Formula & Space group & Functional & Result \\
\hline
InTeBr & P21/c & HSE06 & calculated min. direct gap 2.52 eV \\
Ba₂CuH₆ & Fm3̄m & r2SCAN & calculated bandgap energy 0.0 eV \\
CsSnP & P6₃mc & rev-vdW-DF2 & average volume per atom 33 Å³ per atom \\
AsTeI & Pmn2₁ & r²SCAN+rVV10 & average volume per atom 32 Å³ per atom \\